First-principles data

According to hybrid DFT (HSE06), As on Ga's site with added H near the interface of Al2O3 on As-terminated In0.5Ga0.5As(001) (interface 1 (Al₂O₃ on the upper As-terminated In₀.₅Ga₀.₅As(001) face), 5.5 Å into the In₀.₅Ga₀.₅As) (remark: one site in one model; not checked against measurements) has a H binding energy at fixed charge state q = 0 (free-atom reference, positive = bound) of 1.63 eV.

According to hybrid DFT (HSE06), a •N≡Ga3 dangling bond with an added H, near the interface of Si₃N₄ on polar-face GaN (1.0 Å deep in GaN, interface 2, N-face (000-1) GaN/Si₃N₄) (remark: one site in one model; a lower structure may be missing; not checked against measurements) has a H binding energy at fixed charge state q = 0 (free-atom reference, positive = bound) of 4.74 eV, an energy cost of removing the bound H as a free atom with the Fermi energy at the valence band edge Ev of GaN of 4.74 eV, a binding energy with respect to free atomic hydrogen for a mid-gap Fermi level in GaN (positive means favourable) of 4.51 eV and an Eb vs. free H atom (EF = Ec of GaN, > 0 if bound) of 2.91 eV.

According to HISS, C_O + H near the interface of amorphous SiO₂ on amorphous InGaZnO₄ (6.4 Å from interface 2 on the amorphous InGaZnO₄ side) (remark: one site in one model; includes a wider rearrangement of the stack; an unsure charge correction; not checked against measurements) has a H binding energy at fixed charge state q = +5 (free-atom reference, positive = bound) of 5.55 eV and a H binding energy with EF at the conduction band edge of a-InGaZnO₄ (free-atom reference, positive = bound) of 2.81 eV.

According to HISS, an N dangling bond (backed by two Si) with added H near the interface of SiO2 on Si3N4 (model 2) (2.9 Å from interface 2 on the amorphous Si₃N₄ side) (remark: one site in one model; a lower structure may be missing; not checked against measurements) has a H binding energy at fixed charge state q = 0 (free-atom reference, positive = bound) of 5.22 eV, an energy required to remove the H atom to a free atom, with the Fermi level at the VBM of amorphous Si₃N₄ of 5.22 eV, an energy released on binding a free H atom, with the Fermi level at mid-gap of amorphous Si₃N₄ of 4.25 eV and a H binding energy with EF at the conduction band edge of a-Si₃N₄ (free-atom reference, positive = bound) of 1.61 eV.

According to DFT (r2SCAN), C on O's site with added H near the interface of amorphous HfO2 on amorphous InGaZnO4 (3.1 Å into the amorphous InGaZnO4 from interface 1) (remark: one site in one model; includes a wider rearrangement of the stack; an unsure charge correction; the passivant doesn't stay bonded at the defect; its depth differs with its charge; not checked against measurements) has a H binding energy at fixed charge state q = +6 (free-atom reference, positive = bound) of 0.10 eV, an energy required to remove the H atom to a free atom, with the Fermi level at the VBM of amorphous InGaZnO₄ of 5.00 eV, an energy released on binding a free H atom, with the Fermi level at mid-gap of amorphous InGaZnO₄ of 4.25 eV and a H binding energy with EF at the conduction band edge of a-InGaZnO₄ (free-atom reference, positive = bound) of 3.49 eV.

According to HISS, the V_Ga-H complex near the interface of Al₂O₃ on GaN(0001) (0.8 Å deep in GaN, interface 1, Ga-face (0001) GaN/Al₂O₃) (remark: one site in one model; the defect moves or rebonds away from this site; includes a wider rearrangement of the stack; not checked against measurements) has a H binding energy at fixed charge state q = +4 (free-atom reference, positive = bound) of 4.51 eV, a H binding energy at fixed charge state q = +3 (free-atom reference, positive = bound) of 4.14 eV, a H binding energy at fixed charge state q = +2 (free-atom reference, positive = bound) of 4.51 eV, a H binding energy at fixed charge state q = +1 (free-atom reference, positive = bound) of 3.60 eV and an energy cost of removing the bound H as a free atom with the Fermi energy at the valence band edge Ev of GaN of 4.51 eV.

According to DFT (r2SCAN), N on Si's site with added H near the interface of Si3N4 on Si(001) (4.3 Å into the Si from interface 1) (remark: one site in one model; the passivant doesn't stay bonded at the defect; not checked against measurements) has a H binding energy at fixed charge state q = 0 (free-atom reference, positive = bound) of 3.03 eV, a binding energy relative to an isolated H atom with the Fermi level at the Si valence band maximum (positive = bound) of 2.22 eV, an Eb vs. free H atom (EF at Si midgap, positive if bound) of 2.60 eV and a H detachment energy to a free atom (electron chemical potential at the Si conduction band bottom, positive if bound) of 2.89 eV.

At the hybrid DFT (HSE06) level, H-containing P_Si complex near the SiO₂/Si(001) interface (model no. 3) (7.7 Å on the silicon side of interface no. 1) (remark: one site in one model; not checked against measurements) shows a H binding energy at fixed charge state q = +1 (free-atom reference, positive = bound) of 0.67 eV.

According to HISS, a V_O–H complex near the SiO₂/4H-SiC(11-20) interface (0.6 Å from interface 1 on the amorphous SiO₂ side) (remark: one site in one model; the passivant doesn't stay bonded at the defect; involves a charge that breaks a bond of the interface's own; not checked against measurements) has a H binding energy at fixed charge state q = 0 (free-atom reference, positive = bound) of 1.98 eV and a H binding energy Eb (free-atom reference, positive if bound, EF at the 4H-SiC CBM) of 3.55 eV.